diffusion of the pair of substitutional Si and a vacancy on Al sites along the (211) twin boundary in θ-CuAl2 was studied in RPBE (remark: not checked against measurements), where its segregation energy relative to the same defect in bulk CuAl2 (negative = favourable) equals -0.58 eV.
Within rev-vdW-DF2, diffusion of the interstitial H along the coincidence interface of Al-terminated θ-CuAl2(001) with two sheets of graphene (matched at 3:20 surface cells, rotated by 15°, graphene strained by 3.5% and -0.4%) (remark: the same calculation in r2SCAN missed its lab check; an idealized interface) is found to have a segregation energy relative to the same defect in bulk CuAl2 (negative = favourable) of -0.33 eV.